Calculated properties

Compound & Symmetry & System & Theory & Remark & Result \\
\hline
monoclinic Cu2HgGeSSe3(010) surface & Cm & 12.1 Å thick & r²SCAN & - & mean distance to the nearest neighbour 2.326 Å; distance between the film's outermost nuclei 12.32 Å; shortest distance between two atoms 2.119 Å \\
orthorhombic LaYIrGa(010) surface & Amm2 & 10.4 Å thick & PBEsol & - & work function 3.01 eV \\
LiTlPb2O6 & R3 & In substituting for Pb (site 2 of 2), 1 in 8 & PBEsol & - & net spin moment of the cell 1 μB; largest spin moment on one atom 0.121 μB \\
monoclinic Ga2Te2S3 & C2/m & - & r2SCAN+rVV10 & doubtful: it includes the strain energy of another functional's geometry & energy of mixing from Ga2Te5 and Ga2S5 in the C2/m structure -2.183 meV/atom \\